triclinic BiCuS (space group P1, No. 1) by r2SCAN => light transmittance τ_v of a layer of thickness 10 nm under daylight illumination 27 %, plasmonic figure of merit −ε′/ε″ at 633 nm 0.00, reflectance at 633 nm 46 %, absolute reflectance anisotropy between polarizations at 633 nm 11 points, a* − b* -1.0
tetragonal SnBi8Se (space group I4, No. 79) by r2SCAN+rVV10 => light transmittance τ_v of a layer of thickness 10 nm under daylight illumination 14 %, plasmonic figure of merit −ε′/ε″ at 633 nm 0.61, reflectance at 633 nm 82 %, absolute reflectance anisotropy between polarizations at 633 nm 15 points, imaginary part of the interband dielectric function averaged over 800–2500 nm 104.9, mean absorption cross section per unit volume of a small sphere in water at wavelengths from 700 to 1350 nm 1.2 μm² per μm³
Bi4SeS2 (space group R-3m) by r2SCAN+rVV10 => light transmittance τ_v of a layer of thickness 10 nm under daylight illumination 26 %, plasmonic figure of merit −ε′/ε″ at 633 nm 0.00, reflectance at 633 nm 42 %, absolute reflectance anisotropy between polarizations at 633 nm 3 points, imaginary part of the interband dielectric function averaged over 800–2500 nm 20.4, mean absorption cross section per unit volume of a small sphere in water at wavelengths from 700 to 1350 nm 4.5 μm² per μm³